Relaxed structures from a DFT study of the reaction C4H10O3P* + H2 → BuPO3H2 + H* at a full inhibitor layer of butylphosphonic acid (bound by BuPO3H2 → PC4H10O3* + ½ H2; 5.9 per nm²) on bare Mo(110)

They can include metastable forms and reference structures, such as a clean host or a free molecule. Learned potentials proposed many of the starting structures, and made any amorphous part.

A slab (C36H92Mo88O27P9), relaxed in r2SCAN+rVV10 with the first 44 atoms held:
252
Lattice="12.9631 0 0 -6.1003 11.8623 0 0 0 32.5" pbc="T T F"
Mo 6.482 0 6
Mo 9.15 0.539 6
Mo 11.819 1.078 6
Mo 1.525 1.618 6
Mo 4.194 2.157 6
Mo 6.863 2.696 6
Mo 9.532 3.235 6
Mo -0.762 3.774 6
Mo 1.906 4.314 6
Mo 4.575 4.853 6
Mo 7.244 5.392 6
Mo -3.05 5.931 6
Mo -0.381 6.47 6
Mo 2.288 7.01 6
Mo 4.957 7.549 6
Mo 7.625 8.088 6
Mo -2.669 8.627 6
Mo 0 9.166 6
Mo 2.669 9.706 6
Mo 5.338 10.245 6
Mo -4.957 10.784 6
Mo -2.288 11.323 6
Mo 0 0 8.223
Mo 2.669 0.539 8.223
Mo 5.338 1.078 8.223
Mo 8.007 1.618 8.223
Mo 10.676 2.157 8.223
Mo 0.381 2.696 8.223
Mo 3.05 3.235 8.223
Mo 5.719 3.774 8.223
Mo 8.388 4.314 8.223
Mo -1.906 4.853 8.223
Mo 0.763 5.392 8.223
Mo 3.431 5.931 8.223
Mo 6.1 6.47 8.223
Mo 8.769 7.01 8.223
Mo -1.525 7.549 8.223
Mo 1.144 8.088 8.223
Mo 3.813 8.627 8.223
Mo 6.482 9.166 8.223
Mo -3.813 9.706 8.223
Mo -1.144 10.245 8.223
Mo 1.525 10.784 8.223
Mo 4.194 11.323 8.223
Mo 7.252 5.375 10.442
Mo -0.386 6.489 10.427
Mo 2.287 6.99 10.442
Mo 4.969 7.542 10.448
Mo -0.007 9.165 10.45
Mo 2.666 9.723 10.437
Mo 5.351 10.243 10.438
Mo -2.292 11.348 10.428
Mo 6.5 0.011 10.473
Mo 9.143 0.528 10.498
Mo 11.814 1.071 10.453
Mo 1.52 1.627 10.451
Mo 4.194 2.162 10.456
Mo 6.847 2.671 10.464
Mo 9.512 3.212 10.461
Mo -0.773 3.775 10.461
Mo 1.905 4.318 10.483
Mo 4.569 4.846 10.454
Mo -3.032 5.952 10.473
Mo 7.646 8.101 10.458
Mo -2.663 8.633 10.452
Mo -4.958 10.783 10.476
Mo 6.117 6.451 12.524
Mo 1.109 8.084 12.527
Mo 3.858 8.62 12.479
Mo -1.13 10.264 12.519
Mo 2.668 0.61 12.622
Mo 5.323 1.069 12.648
Mo 10.742 2.083 12.623
Mo 0.378 2.665 12.646
Mo 3 3.31 12.605
Mo 5.695 3.775 12.603
Mo 8.38 4.211 12.582
Mo -1.877 4.952 12.571
Mo 0.711 5.427 12.595
Mo 8.778 7.078 12.616
Mo -3.797 9.746 12.613
Mo 4.201 11.277 12.63
Mo 6.883 11.807 12.571
Mo 7.971 1.558 12.743
Mo 3.443 5.963 12.712
Mo 6.48 9.13 12.713
Mo 1.529 10.75 12.703
Mo -1.491 7.611 12.795
H 10.052 3.659 13.408
H 9.399 5.469 13.433
O 3.756 7.555 14.44
O -1.165 9.159 14.436
O 6.237 7.632 14.461
O 1.322 9.099 14.544
O 6.701 10.482 14.477
O 7.862 0.089 14.587
O 8.115 3.106 14.554
O 3.067 4.682 14.577
O -1.796 6.511 14.714
O 5.27 0.881 14.848
O 2.782 1.066 14.753
O 10.913 2.077 14.79
O 0.415 2.452 14.822
O 5.728 3.859 14.796
O 0.632 5.26 14.763
O -3.839 10.022 14.839
O 4.105 11.189 14.847
O 8.694 6.968 14.923
P 4.999 7.789 15.343
H 7.901 5.867 15.4
H 2.62 7.173 15.398
P 0.042 9.294 15.381
H 4.658 10.007 15.415
H -0.177 11.487 15.441
H 1.59 0.646 15.527
P 7.086 3.732 15.5
H -0.565 4.714 15.457
P 1.949 5.149 15.52
P -5.14 10.464 15.524
P 4.01 1.229 15.643
H 9.856 1.781 15.642
P -0.871 2.597 15.61
H 4.654 3.28 15.559
P 2.888 11.74 15.611
P -2.928 6.92 15.659
H -3.029 9.055 15.657
O -1.136 4.082 16.008
O 7.522 5.124 16.013
O 4.887 9.176 15.999
O -0.019 10.693 16.048
O 1.055 0.029 16.134
O 2.262 6.563 16.108
O 4.098 2.677 16.183
O 9.283 1.229 16.306
O -2.711 8.329 16.294
H 4.667 5.745 16.514
H -0.345 7.285 16.608
H 6.593 1.828 16.83
H 1.55 3.202 16.836
C 5.064 6.725 16.79
H 7.242 8.501 16.778
H 9.748 4.884 16.861
C 0.063 8.263 16.866
H 2.257 9.756 16.866
H -2.567 11.138 16.929
H 11.766 0.737 17.036
C 6.989 2.823 17.043
H 6.125 6.56 16.99
C 7.615 9.494 17.029
C 1.89 4.214 17.05
C -2.929 5.896 17.135
H 1.118 8.075 17.063
C 2.675 10.732 17.095
C 3.906 0.274 17.166
C -0.88 1.767 17.212
H 8.031 2.667 17.327
H 2.938 4.111 17.335
H -4.313 9.335 17.343
H -1.882 5.833 17.44
H 3.72 10.54 17.362
H 4.941 0.134 17.487
H 0.157 1.701 17.548
H 3.343 7.571 17.812
H 5.22 3.717 17.93
H 0.071 4.98 17.948
H -1.611 9.131 17.947
H 2.084 1.068 18.033
H 10.216 2.583 17.966
H 8.15 6.533 17.991
C 4.378 7.309 18.032
H 5.806 10.224 17.985
C -0.574 8.858 18.127
H 0.946 11.551 18.113
C 6.255 3.498 18.198
C 1.128 4.864 18.202
C 6.873 10.129 18.202
C 3.126 0.908 18.315
C 11.239 2.414 18.309
C 9.195 6.42 18.296
H 4.875 8.241 18.31
C 2.012 11.398 18.296
H 8.547 0.526 18.447
H 6.735 4.456 18.42
H 1.523 5.868 18.378
H -0.054 9.778 18.395
H -5.712 11.143 18.366
H 3.547 1.891 18.546
H -1.318 3.397 18.562
H -3.418 7.415 18.588
H 3.909 5.415 18.927
H -0.977 6.939 19.015
H 5.826 1.644 19.193
H 8.906 4.49 19.195
C 4.41 6.347 19.209
H 10.789 0.552 19.278
H 0.883 3.025 19.293
C -0.512 7.887 19.3
H 6.736 8.283 19.314
H -3.353 10.905 19.308
C 6.278 2.611 19.439
H 5.447 6.071 19.427
H 1.827 9.556 19.407
C 11.213 1.527 19.548
C 1.262 4.035 19.476
C 9.273 5.479 19.492
H 0.534 7.646 19.524
C 7.075 9.312 19.476
C 3.182 0.019 19.552
C 2.214 10.569 19.561
H 7.32 2.39 19.699
H 2.326 3.913 19.712
H 8.149 9.235 19.684
H 3.289 10.451 19.738
H -2.637 5.334 19.762
H -1.87 11.684 19.808
H 12.244 1.323 19.864
H 2.722 7.209 20.257
H -2.241 8.668 20.345
H 9.4 2.332 20.422
H 4.522 3.439 20.405
H 1.417 0.83 20.512
H -0.519 4.797 20.451
H 7.445 6.128 20.462
C 3.759 6.925 20.455
C -1.192 8.431 20.547
H 5.29 9.986 20.505
C 5.568 3.22 20.638
H 0.487 11.346 20.616
C 2.464 0.625 20.749
C 10.436 2.129 20.709
C 0.542 4.647 20.669
C 8.501 5.982 20.703
C 6.365 9.909 20.682
H 4.284 7.822 20.792
C 1.558 11.2 20.781
H 6.038 4.158 20.943
H 0.963 5.621 20.927
H -0.711 9.349 20.892
H 6.733 10.914 20.896
H 8.091 0.317 20.994
H 2.924 1.572 21.043
H 10.876 3.076 21.029
H 8.893 6.944 21.045
H 3.758 6.207 21.278
H -1.164 7.709 21.367
H 5.584 2.543 21.496
H 8.56 5.28 21.537
H 10.419 1.459 21.571
H 0.614 4.006 21.55
H 6.513 9.299 21.576
H -3.614 11.82 21.613
H 1.678 10.578 21.67

A slab (C36H92Mo88O27P9), relaxed in r2SCAN+rVV10 with the first 44 atoms held:
252
Lattice="12.9631 0 0 -6.1003 11.8623 0 0 0 32.5" pbc="T T F"
Mo 6.482 0 6
Mo 9.15 0.539 6
Mo 11.819 1.078 6
Mo 1.525 1.618 6
Mo 4.194 2.157 6
Mo 6.863 2.696 6
Mo 9.532 3.235 6
Mo -0.762 3.774 6
Mo 1.906 4.314 6
Mo 4.575 4.853 6
Mo 7.244 5.392 6
Mo -3.05 5.931 6
Mo -0.381 6.47 6
Mo 2.288 7.01 6
Mo 4.957 7.549 6
Mo 7.625 8.088 6
Mo -2.669 8.627 6
Mo 0 9.166 6
Mo 2.669 9.706 6
Mo 5.338 10.245 6
Mo -4.957 10.784 6
Mo -2.288 11.323 6
Mo 0 0 8.223
Mo 2.669 0.539 8.223
Mo 5.338 1.078 8.223
Mo 8.007 1.618 8.223
Mo 10.676 2.157 8.223
Mo 0.381 2.696 8.223
Mo 3.05 3.235 8.223
Mo 5.719 3.774 8.223
Mo 8.388 4.314 8.223
Mo -1.906 4.853 8.223
Mo 0.763 5.392 8.223
Mo 3.431 5.931 8.223
Mo 6.1 6.47 8.223
Mo 8.769 7.01 8.223
Mo -1.525 7.549 8.223
Mo 1.144 8.088 8.223
Mo 3.813 8.627 8.223
Mo 6.482 9.166 8.223
Mo -3.813 9.706 8.223
Mo -1.144 10.245 8.223
Mo 1.525 10.784 8.223
Mo 4.194 11.323 8.223
Mo 11.822 1.084 10.449
Mo 9.527 3.233 10.445
Mo -0.763 3.768 10.45
Mo 7.245 5.381 10.441
Mo -0.395 6.466 10.437
Mo 2.284 6.991 10.441
Mo 4.964 7.548 10.449
Mo 7.627 8.098 10.446
Mo -2.671 8.617 10.445
Mo 2.667 9.723 10.431
Mo 5.348 10.256 10.44
Mo -2.293 11.342 10.437
Mo 6.485 0.003 10.458
Mo 9.144 0.534 10.481
Mo 1.535 1.625 10.458
Mo 4.207 2.17 10.473
Mo 6.86 2.693 10.465
Mo 1.912 4.314 10.483
Mo 4.568 4.855 10.466
Mo -3.047 5.929 10.473
Mo -0.004 9.162 10.456
Mo -4.963 10.784 10.479
Mo 6.097 6.493 12.547
Mo 1.121 8.074 12.512
Mo 3.849 8.642 12.487
Mo -1.138 10.242 12.522
Mo 2.679 0.603 12.617
Mo 5.335 1.077 12.645
Mo 8.034 1.562 12.592
Mo 10.685 2.175 12.612
Mo 0.383 2.657 12.633
Mo 3.032 3.295 12.633
Mo 5.741 3.8 12.631
Mo -1.943 4.9 12.579
Mo 0.732 5.399 12.594
Mo 8.763 7.004 12.574
Mo -3.819 9.696 12.586
Mo 4.194 11.323 12.609
Mo -6.06 11.831 12.589
Mo 8.399 4.25 12.651
Mo 3.44 5.949 12.702
Mo -1.498 7.546 12.741
Mo 6.444 9.154 12.723
Mo 1.526 10.736 12.718
O -1.11 9.015 14.4
O 7.838 0.186 14.505
O 3.722 7.663 14.479
O 1.361 9.168 14.525
O 6.664 10.593 14.501
O 3.122 4.759 14.611
O -1.822 6.245 14.602
O 6.195 7.732 14.551
H -2.238 11.093 14.574
O 10.798 2.405 14.729
O 0.659 5.206 14.747
O 2.843 1.364 14.766
O 0.333 2.321 14.77
O 8.345 3.829 14.78
O 5.834 3.944 14.782
O 8.711 6.776 14.751
O -4.023 9.674 14.758
O 4.121 11.435 14.836
O 5.337 1.072 14.871
P 0.063 9.314 15.343
H -2.242 10.887 15.292
H 2.604 7.237 15.374
P 4.936 7.948 15.398
H 4.651 10.184 15.39
H -0.175 11.541 15.379
P 8.959 0.08 15.548
H 1.785 0.598 15.465
H -0.447 4.661 15.543
P 1.971 5.197 15.526
H 7.649 6.196 15.512
P -2.946 6.689 15.546
P -5.145 10.405 15.496
H 9.648 2.085 15.559
P -0.91 2.581 15.59
H 4.742 3.466 15.594
P 7.11 4.121 15.614
H -3.117 8.808 15.565
P 4.086 1.441 15.67
O 4.83 9.369 15.99
O -0.053 10.733 15.969
O 2.192 6.639 16.074
O -4.763 11.786 16.09
O 9.122 1.48 16.194
O 4.214 2.876 16.246
O -0.934 4.024 16.172
O 7.143 5.576 16.157
O -2.717 8.096 16.174
H -0.295 7.338 16.616
H 4.577 5.979 16.697
H 11.597 0.61 16.839
H 9.626 4.698 16.813
H 7.177 8.504 16.799
H 2.289 9.963 16.808
H 6.698 2.167 16.906
H 1.547 3.277 16.87
C 4.907 6.993 16.929
C 0.067 8.339 16.86
C 7.592 9.485 17.026
C 2.662 10.957 17.047
C 11.996 1.595 17.092
C 7.05 3.173 17.143
C 1.901 4.289 17.072
C 9.969 5.704 17.051
H 1.114 8.206 17.129
H -2.443 11.364 17.057
C 3.987 0.524 17.232
H 5.948 6.886 17.229
H -1.944 5.587 17.326
H -4.329 9.289 17.307
H 3.705 10.804 17.343
H 0.077 1.429 17.368
H 8.092 3.055 17.448
H 2.946 4.179 17.366
H 5.031 0.452 17.554
H 3.088 7.78 17.84
H -1.71 9.169 17.798
H 2.128 1.287 18.037
H 10.22 2.467 17.984
H 5.226 3.975 18.007
H 0.084 5.085 17.958
H 8.174 6.491 17.99
H 5.851 10.324 18.002
H 0.875 11.718 18.005
C 4.131 7.598 18.101
C -0.676 8.945 18.055
C 1.136 4.955 18.216
C 9.223 6.317 18.237
C 6.91 10.153 18.212
C 1.936 11.588 18.23
C 11.249 2.233 18.265
C 6.262 3.792 18.297
H -0.212 9.893 18.331
H 8.442 0.724 18.418
C 3.165 1.148 18.355
H 1.544 5.954 18.394
H 4.561 8.569 18.359
H -5.603 11.135 18.385
H -1.241 3.185 18.522
H -3.308 7.293 18.474
H 3.556 2.139 18.604
H 6.693 4.764 18.553
H -1.082 7.036 18.959
H 3.756 5.707 19.051
H 10.755 0.373 19.215
H 5.879 1.902 19.244
H 8.909 4.423 19.207
C -0.647 7.999 19.249
H 0.87 3.115 19.295
C 4.197 6.675 19.312
H 6.633 8.306 19.282
H 1.724 9.721 19.287
H -3.322 11.134 19.326
C 11.241 1.319 19.481
C 6.286 2.881 19.519
C 1.246 4.125 19.491
C 9.312 5.411 19.459
H 0.394 7.781 19.516
C 7.06 9.298 19.467
C 2.099 10.732 19.482
C 3.196 0.251 19.589
H 5.246 6.465 19.551
H 12.272 1.058 19.743
H 2.304 4.001 19.749
H -2.596 5.244 19.708
H 8.127 9.128 19.656
H 3.168 10.611 19.697
H 7.327 2.698 19.811
H 4.241 0.064 19.867
H -2.427 8.769 20.215
H 2.45 7.465 20.323
H 9.514 2.21 20.439
H 4.469 3.628 20.436
H -0.561 4.856 20.439
H 7.526 6.149 20.44
H 1.398 1.017 20.529
C 3.5 7.249 20.536
C -1.382 8.553 20.459
H 5.354 10.115 20.527
H 0.33 11.461 20.499
C 10.545 1.939 20.683
C 5.513 3.445 20.703
C 0.5 4.733 20.669
C 8.581 5.974 20.669
C 6.416 9.918 20.698
C 1.397 11.323 20.695
C 2.447 0.834 20.778
H -0.929 9.486 20.802
H 7.911 0.439 20.95
H 0.896 5.72 20.92
H 3.968 8.184 20.852
H 11.054 2.852 21.003
H 5.936 4.396 21.034
H 9.01 6.93 20.978
H 6.887 10.87 20.95
H 2.879 1.789 21.085
H -1.373 7.848 21.293
H 3.533 6.554 21.378
H 10.518 1.253 21.532
H 8.629 5.292 21.521
H 2.474 0.161 21.637
H 5.525 2.758 21.552
H 0.578 4.104 21.558
H 6.499 9.261 21.566
H 1.495 10.678 21.571

A slab (C36H90Mo88O27P9), relaxed in r2SCAN+rVV10 with the first 44 atoms held:
250
Lattice="12.9631 0 0 -6.1003 11.8623 0 0 0 32.5" pbc="T T F"
Mo 6.482 0 6
Mo 9.15 0.539 6
Mo 11.819 1.078 6
Mo 1.525 1.618 6
Mo 4.194 2.157 6
Mo 6.863 2.696 6
Mo 9.532 3.235 6
Mo -0.762 3.774 6
Mo 1.906 4.314 6
Mo 4.575 4.853 6
Mo 7.244 5.392 6
Mo -3.05 5.931 6
Mo -0.381 6.47 6
Mo 2.288 7.01 6
Mo 4.957 7.549 6
Mo 7.625 8.088 6
Mo -2.669 8.627 6
Mo 0 9.166 6
Mo 2.669 9.706 6
Mo 5.338 10.245 6
Mo -4.957 10.784 6
Mo -2.288 11.323 6
Mo 0 0 8.223
Mo 2.669 0.539 8.223
Mo 5.338 1.078 8.223
Mo 8.007 1.618 8.223
Mo 10.676 2.157 8.223
Mo 0.381 2.696 8.223
Mo 3.05 3.235 8.223
Mo 5.719 3.774 8.223
Mo 8.388 4.314 8.223
Mo -1.906 4.853 8.223
Mo 0.763 5.392 8.223
Mo 3.431 5.931 8.223
Mo 6.1 6.47 8.223
Mo 8.769 7.01 8.223
Mo -1.525 7.549 8.223
Mo 1.144 8.088 8.223
Mo 3.813 8.627 8.223
Mo 6.482 9.166 8.223
Mo -3.813 9.706 8.223
Mo -1.144 10.245 8.223
Mo 1.525 10.784 8.223
Mo 4.194 11.323 8.223
Mo 11.817 1.099 10.423
Mo 1.538 1.621 10.442
Mo 6.859 2.704 10.439
Mo 7.611 8.087 10.445
Mo -2.669 8.609 10.437
Mo 5.331 10.237 10.446
Mo -2.282 11.329 10.444
Mo 9.14 0.532 10.462
Mo 4.189 2.15 10.479
Mo 9.543 3.247 10.462
Mo -0.751 3.785 10.474
Mo 1.91 4.317 10.457
Mo 4.574 4.855 10.451
Mo 7.243 5.391 10.457
Mo 9.907 5.925 10.475
Mo -0.39 6.465 10.465
Mo 2.287 7.007 10.451
Mo 4.961 7.552 10.478
Mo 0.011 9.171 10.466
Mo 2.667 9.713 10.455
Mo -4.955 10.777 10.452
Mo 0.381 11.86 10.453
Mo 0.014 0.012 12.49
Mo -3.817 9.69 12.525
Mo 5.341 1.073 12.606
Mo 8.042 1.596 12.554
Mo 10.668 2.195 12.588
Mo 0.401 2.685 12.611
Mo 3.082 3.175 12.584
Mo 5.724 3.805 12.618
Mo 8.374 4.284 12.629
Mo 0.797 5.405 12.623
Mo 6.065 6.536 12.591
Mo 8.738 7.013 12.601
Mo -1.503 7.499 12.608
Mo 1.109 8.129 12.583
Mo 3.796 8.647 12.588
Mo -1.135 10.24 12.565
Mo 4.192 11.346 12.58
Mo 2.659 0.493 12.723
Mo -1.904 4.852 12.681
Mo 3.44 5.886 12.653
Mo 6.494 9.187 12.739
Mo 1.523 10.785 12.743
O 6.802 10.737 14.378
O 7.945 0.386 14.464
O 2.889 1.818 14.492
O -3.687 10.841 14.489
O 10.885 3.213 14.552
O -1.743 6.516 14.604
O 6.167 7.957 14.619
O 1.224 9.471 14.606
O 5.828 4.136 14.75
O -1.243 9.822 14.734
O 5.289 1.246 14.846
O 0.332 2.63 14.814
O 8.322 3.975 14.834
O 0.9 5.571 14.771
O 3.411 5.557 14.798
O 8.747 6.938 14.765
O 3.725 8.488 14.763
O 4.274 11.766 14.795
P -4.973 10.991 15.322
H 0.857 1.354 15.363
H 9.032 2.629 15.409
H -2.201 9.044 15.424
P 9.098 0.41 15.478
P 4.007 1.731 15.538
H 7.661 6.386 15.528
P -2.886 6.956 15.524
H 2.629 7.903 15.52
P 5.035 8.413 15.547
P 0.063 9.847 15.535
H 5.005 10.579 15.548
H 6.005 0.159 15.551
P -0.926 3.104 15.557
H 4.666 3.754 15.558
P 7.065 4.322 15.626
H -0.173 5.093 15.588
P 2.158 5.813 15.614
O 1.011 0.534 15.955
O 9.184 1.861 16.034
O 7.108 5.781 16.148
O 2.121 7.274 16.145
O -2.656 8.385 16.074
O 4.144 3.138 16.181
O -0.707 4.486 16.224
O 5.256 9.826 16.168
O 0.206 11.259 16.163
H 7.658 8.987 16.565
H 11.481 1.101 16.78
H 9.642 5.009 16.821
H 4.646 6.434 16.816
H -0.281 7.836 16.775
C -4.933 9.982 16.814
H 2.537 10.351 16.817
H -2.717 11.621 16.765
H 6.599 2.384 16.931
H 1.751 3.862 16.908
C 3.78 0.739 17.026
C 11.851 2.091 17.039
C 0.026 8.85 17.033
H -3.877 9.837 17.039
C 2.884 11.362 17.036
C 2.097 4.87 17.145
C -2.961 6.014 17.05
C 4.992 7.439 17.058
C 6.974 3.385 17.159
H 4.814 0.554 17.335
H -0.07 1.942 17.338
H 6.042 7.318 17.332
H 1.068 8.763 17.343
H 3.934 11.237 17.318
H -1.921 5.891 17.354
H 8.011 3.249 17.475
H 3.135 4.758 17.464
H 6.298 10.823 17.826
H 8.183 6.825 17.918
H -1.829 9.566 17.916
H 7.208 0.306 17.989
H 1.989 1.504 17.98
H 10.06 2.853 17.994
H 5.16 4.219 18.006
H 0.259 5.683 17.971
H 3.186 8.207 17.984
C 7.337 10.577 18.044
C 8.256 0.12 18.225
C 3.052 1.381 18.203
C 11.116 2.702 18.226
C 9.225 6.657 18.198
C 4.237 8.051 18.238
C -0.785 9.415 18.199
C 6.194 4.033 18.301
C 1.287 5.488 18.284
H -5.139 11.515 18.316
H 3.453 2.384 18.375
H -1.428 3.688 18.447
H -3.31 7.638 18.421
H 8.703 1.09 18.46
H 6.633 5.008 18.536
H 4.654 9.035 18.468
H -0.389 10.395 18.478
H 1.718 6.455 18.558
H 6.925 8.667 18.94
H -1.116 7.497 19.113
H 10.845 0.818 19.231
H 0.849 3.598 19.206
H 8.868 4.79 19.204
H 3.941 6.163 19.226
C 7.389 9.617 19.225
H 1.84 10.087 19.188
H 5.769 2.176 19.289
H -3.237 11.394 19.298
C 9.278 5.778 19.443
C -0.717 8.477 19.399
C 2.248 11.071 19.444
C 3.229 0.549 19.47
C 11.249 1.811 19.456
C 6.213 3.146 19.54
C 1.276 4.565 19.497
C 4.331 7.158 19.469
H -4.53 9.376 19.453
H 4.3 0.444 19.681
H -0.65 1.654 19.671
H -2.637 5.604 19.713
H 5.387 7.007 19.725
H 0.334 8.303 19.66
H 3.302 10.896 19.692
H 7.254 2.935 19.815
H 2.311 4.354 19.795
H 5.66 10.416 20.257
H -0.531 5.339 20.409
H 7.485 6.551 20.384
H 2.531 7.879 20.438
H -2.518 9.179 20.383
H 0.465 11.806 20.433
H 1.459 1.279 20.488
H 9.496 2.563 20.484
H 4.442 3.978 20.47
C 6.705 10.17 20.465
C 8.535 6.371 20.63
C -1.464 9.006 20.615
C 2.529 1.157 20.677
C 10.557 2.389 20.681
C 5.483 3.761 20.724
C 0.509 5.136 20.68
C 3.588 7.723 20.671
C 1.52 11.627 20.659
H 7.193 11.086 20.809
H 2.933 2.144 20.908
H 8.968 7.328 20.929
H 8.051 0.716 20.977
H 10.997 3.349 20.962
H 5.947 4.703 21.026
H 0.948 6.078 21.016
H 4.002 8.688 20.971
H -1.044 9.957 20.951
H 6.722 9.451 21.288
H 10.633 1.72 21.541
H 0.505 4.446 21.526
H 8.566 5.704 21.495
H 3.645 7.05 21.53
H -1.417 8.303 21.45
H 1.568 10.938 21.505
H 2.642 0.53 21.565
H 5.484 3.093 21.588

A slab (C32H81Mo88O24P8), relaxed in r2SCAN+rVV10 with the first 44 atoms held:
233
Lattice="12.9631 0 0 -6.1003 11.8623 0 0 0 32.5" pbc="T T F"
Mo 6.482 0 6
Mo 9.15 0.539 6
Mo 11.819 1.078 6
Mo 1.525 1.618 6
Mo 4.194 2.157 6
Mo 6.863 2.696 6
Mo 9.532 3.235 6
Mo -0.762 3.774 6
Mo 1.906 4.314 6
Mo 4.575 4.853 6
Mo 7.244 5.392 6
Mo -3.05 5.931 6
Mo -0.381 6.47 6
Mo 2.288 7.01 6
Mo 4.957 7.549 6
Mo 7.625 8.088 6
Mo -2.669 8.627 6
Mo 0 9.166 6
Mo 2.669 9.706 6
Mo 5.338 10.245 6
Mo -4.957 10.784 6
Mo -2.288 11.323 6
Mo 0 0 8.223
Mo 2.669 0.539 8.223
Mo 5.338 1.078 8.223
Mo 8.007 1.618 8.223
Mo 10.676 2.157 8.223
Mo 0.381 2.696 8.223
Mo 3.05 3.235 8.223
Mo 5.719 3.774 8.223
Mo 8.388 4.314 8.223
Mo -1.906 4.853 8.223
Mo 0.763 5.392 8.223
Mo 3.431 5.931 8.223
Mo 6.1 6.47 8.223
Mo 8.769 7.01 8.223
Mo -1.525 7.549 8.223
Mo 1.144 8.088 8.223
Mo 3.813 8.627 8.223
Mo 6.482 9.166 8.223
Mo -3.813 9.706 8.223
Mo -1.144 10.245 8.223
Mo 1.525 10.784 8.223
Mo 4.194 11.323 8.223
Mo 1.529 1.627 10.441
Mo 4.562 4.838 10.44
Mo 7.243 5.386 10.445
Mo 2.282 6.987 10.435
Mo 4.964 7.554 10.431
Mo 7.636 8.103 10.429
Mo 2.68 9.724 10.447
Mo 5.356 10.264 10.427
Mo -2.291 11.336 10.433
Mo 9.148 0.531 10.488
Mo 11.82 1.099 10.462
Mo 4.194 2.151 10.463
Mo 6.859 2.682 10.462
Mo 9.526 3.239 10.464
Mo -0.768 3.778 10.463
Mo 1.895 4.309 10.471
Mo 9.911 5.927 10.497
Mo -0.399 6.462 10.465
Mo -2.671 8.61 10.465
Mo 0.003 9.158 10.458
Mo -4.946 10.8 10.468
Mo 0.385 11.857 10.462
Mo 6.097 6.528 12.538
Mo 1.168 8.068 12.525
Mo 3.903 8.613 12.527
Mo -1.131 10.223 12.525
Mo 0.04 0.01 12.575
Mo 8.031 1.555 12.601
Mo 10.665 2.206 12.629
Mo 2.994 3.284 12.609
Mo 5.721 3.752 12.593
Mo -1.949 4.911 12.637
Mo 0.731 5.415 12.618
Mo 3.493 5.929 12.606
Mo 8.683 7.017 12.627
Mo 6.425 9.199 12.593
Mo -3.801 9.719 12.591
Mo 4.216 11.329 12.648
Mo 2.672 0.591 12.654
Mo 5.307 1.033 12.65
Mo 0.411 2.682 12.653
Mo 8.347 4.277 12.663
Mo -1.51 7.559 12.737
Mo 1.549 10.729 12.717
H 4.502 7.105 13.732
O -1.132 9.068 14.428
O 6.638 10.48 14.361
O 7.851 0.212 14.499
O 3.199 4.688 14.467
O 1.375 9.157 14.484
O -1.877 6.277 14.608
O 2.694 0.794 14.844
O 5.217 0.792 14.841
O 0.408 2.452 14.781
O 10.872 2.788 14.751
O 5.722 3.716 14.756
O 8.229 4.003 14.8
O 8.647 6.821 14.804
O -3.944 9.8 14.814
O 4.182 11.534 14.804
O 0.913 5.647 14.861
H 3.282 7.279 15.099
P 0.094 9.268 15.337
P 7.684 10.201 15.446
H -0.198 11.458 15.425
P 9.03 0.175 15.498
H 9.691 2.233 15.506
H 4.622 3.141 15.508
P 2.3 5.416 15.469
H 7.445 6.245 15.465
P -0.811 2.825 15.603
P 6.927 4.193 15.56
H -0.148 4.887 15.619
P -2.995 6.702 15.57
H -3.075 8.838 15.647
P 3.953 1.1 15.651
H 1.549 0.272 15.786
O 6.719 5.705 15.929
O 2.972 6.786 15.896
H 6.945 8.074 15.876
O 0.002 10.654 16.018
O 9.153 1.611 16.096
O 4 2.582 16.105
O -0.646 4.245 16.228
O -2.74 8.09 16.242
O -5.107 11.482 16.326
H -0.293 7.236 16.485
C 7.093 8.93 16.536
H 4.995 9.368 16.588
H 9.594 4.653 16.705
H 11.647 0.818 16.758
H 1.814 3.561 16.798
C 0.162 8.186 16.77
H 2.376 10.085 16.793
H 6.696 2.281 16.909
H 1.222 7.975 16.943
C 2.226 4.546 17.024
C 9.912 5.649 17.018
H -2.584 11.065 17.013
C 2.732 11.09 17.024
C 12.027 1.795 17.065
C 6.958 3.32 17.131
C 3.896 0.209 17.212
H 7.916 8.675 17.211
H 3.267 4.376 17.298
H -2.009 5.539 17.322
C 5.803 9.184 17.304
H 3.775 10.973 17.341
H 0.099 1.625 17.374
H 8.002 3.295 17.451
H 5.419 7.089 17.507
H 4.925 0.087 17.556
H -1.502 9.119 17.788
H 2.097 1.199 17.938
H 10.206 2.565 17.946
H 5.041 3.925 17.933
H 0.489 5.497 17.907
H 8.039 6.269 17.922
H 5.895 10.08 17.93
H 0.89 11.809 17.889
C -0.49 8.79 18.021
C 11.24 2.374 18.239
C 1.497 5.196 18.193
C 9.097 6.199 18.189
C 5.475 7.963 18.162
C 1.946 11.741 18.161
C 3.084 0.904 18.305
H 8.398 0.905 18.304
C 6.085 3.879 18.252
H 3.337 8.249 18.289
H 0.062 9.683 18.32
H -3.53 7.216 18.413
H -1.295 3.338 18.532
H 6.385 4.905 18.484
H 2.03 6.099 18.503
H 3.592 1.83 18.592
H 6.314 7.783 18.847
H -1.051 6.897 18.862
H 0.894 3.31 19.01
C 4.188 8.092 18.957
H 10.844 0.456 19.111
H 5.875 1.99 19.249
H 8.931 4.317 19.221
C -0.549 7.815 19.187
H -3.816 11.011 19.243
H 1.858 9.92 19.319
C 11.258 1.42 19.426
C 1.415 4.21 19.355
C 9.258 5.339 19.436
C 2.916 0.001 19.521
C 6.188 3.01 19.5
H 3.991 7.186 19.537
H 0.464 7.519 19.477
C 2.085 10.979 19.477
H 2.426 3.882 19.615
H 12.298 1.219 19.71
H -2.639 5.262 19.684
H 4.228 8.931 19.655
H 7.241 2.933 19.796
H 3.13 11.011 19.802
H -2.209 11.442 19.792
H -2.302 8.682 20.121
H 0.141 11.511 20.275
H 9.441 2.136 20.361
H 4.307 3.584 20.408
H -0.306 5.06 20.368
H 7.428 5.989 20.397
C -1.281 8.393 20.389
H 1.363 1.184 20.467
C 10.486 1.95 20.624
C 0.721 4.76 20.592
C 8.492 5.89 20.629
C 1.192 11.535 20.577
C 2.324 0.73 20.719
C 5.366 3.53 20.669
H 7.542 0.711 20.804
H -0.776 9.286 20.765
H 8.861 6.88 20.907
H 10.908 2.896 20.975
H 5.683 4.534 20.96
H 1.241 5.64 20.981
H 2.986 1.534 21.05
H -1.339 7.672 21.207
H 0.685 4.014 21.389
H 10.499 1.246 21.458
H 5.459 2.882 21.543
H 8.583 5.24 21.502
H 1.288 10.958 21.499
H 2.165 0.057 21.564
